Simulation summary

- beta-lithium orthovanadate, calculated at 300 K: r²SCAN median free path ℓ of the phonons that carry heat 45 nm, median phonon group velocity (heat-carrying modes) 3.5 km s⁻¹, κ-weighted median phonon relaxation time 12 ps
- Ba₃Sr₃As₄P₂ in No. 189, calculated at 600 K: r2SCAN+rVV10 median free path ℓ of the phonons that carry heat 13 nm, median phonon group velocity (heat-carrying modes) 2.1 km s⁻¹, κ-weighted median phonon relaxation time 5.1 ps
- AgAsSeO₆ in No. 149, calculated at 600 K: r²SCAN median free path ℓ of the phonons that carry heat 3.6 nm, median phonon group velocity (heat-carrying modes) 2.9 km s⁻¹, κ-weighted median phonon relaxation time 1.1 ps
- RbY3F10 in Fm-3m, at 600 K: r²SCAN median free path ℓ of the phonons that carry heat 18 nm, median phonon group velocity (heat-carrying modes) 2.7 km s⁻¹, κ-weighted median phonon relaxation time 4.6 ps
- PbFCl-type lanthanum fluorosulfide, calculated at 600 K: r²SCAN median free path ℓ of the phonons that carry heat 9.2 nm, median phonon group velocity (heat-carrying modes) 2.6 km s⁻¹, κ-weighted median phonon relaxation time 3.1 ps
- alpha-titanium, calculated at 600 K: r²SCAN median free path ℓ of the phonons that carry heat 5.6 nm, median phonon group velocity (heat-carrying modes) 3.2 km s⁻¹, κ-weighted median phonon relaxation time 1.6 ps
- In₂SnSiP₄ in No. 42, calculated at 300 K: r²SCAN median free path ℓ of the phonons that carry heat 130 nm, median phonon group velocity (heat-carrying modes) 2.4 km s⁻¹, κ-weighted median phonon relaxation time 56 ps
- nickel stannate in No. 161, calculated at 300 K: r2SCAN+U median free path ℓ of the phonons that carry heat 130 nm, median phonon group velocity (heat-carrying modes) 3.4 km s⁻¹, κ-weighted median phonon relaxation time 29 ps
- GeSb₂Se₄ in No. 160, calculated at 300 K: r2SCAN+rVV10 median free path ℓ of the phonons that carry heat 6.6 nm, median phonon group velocity (heat-carrying modes) 1.6 km s⁻¹, κ-weighted median phonon relaxation time 4.6 ps
- CuNbO₃F in No. 2, calculated at 600 K: r²SCAN median free path ℓ of the phonons that carry heat 11 nm, median phonon group velocity (heat-carrying modes) 3.0 km s⁻¹, κ-weighted median phonon relaxation time 3.4 ps
- K2CuNbSe4 in Fddd, at 300 K: r2SCAN+rVV10 median free path ℓ of the phonons that carry heat 7.3 nm, median phonon group velocity (heat-carrying modes) 1.6 km s⁻¹, κ-weighted median phonon relaxation time 3.5 ps
- Rb3Ag3P2 in R-3m, at 300 K: r2SCAN+rVV10 median free path ℓ of the phonons that carry heat 11 nm, median phonon group velocity (heat-carrying modes) 1.7 km s⁻¹, κ-weighted median phonon relaxation time 6.0 ps